MgY2Ir2 (Immm), at 1.5 GPa by GGA-PBEsol (remark: without LO-TO splitting) -> highest zone-center phonon 341 cm⁻¹
ZrTiAu (I4mm) by PET-OMat-S (machine-learned potential) (remark: without LO-TO splitting) -> highest zone-center phonon 254 cm⁻¹
Au3VS3Se (R3m) by GGA-PBEsol (remark: without LO-TO splitting) -> highest zone-center phonon 367 cm⁻¹
NiAs-type SnIr (P6<sub>3</sub>/mmc, no. 194) by HSE (remark: without LO-TO splitting) -> highest zone-center phonon 175 cm⁻¹
tetragonal gold aluminum selenide (AuAlSe<sub>2</sub>) (P4<sub>2</sub>/m, no. 84) by PET-MAD-S 1.6 (machine-learned potential) (remark: without LO-TO splitting) -> highest zone-center phonon 422 cm⁻¹
MgZnSeS (P1), +2.4% biaxial strain in the (001) plane, other dimensions held by GGA-PBEsol (remark: without LO-TO splitting) -> highest zone-center phonon 327 cm⁻¹
orthorhombic SnCd<sub>2</sub>O<sub>4</sub> by r²SCAN (remark: without LO-TO splitting) -> highest zone-center phonon 611 cm⁻¹
cubic Cs-Rb-Au compound Cs<sub>3</sub>RbAu<sub>4</sub> (Pm-3m, no. 221) by PET-MAD-S 1.6 (machine-learned potential) (remark: without LO-TO splitting) -> highest zone-center phonon 66 cm⁻¹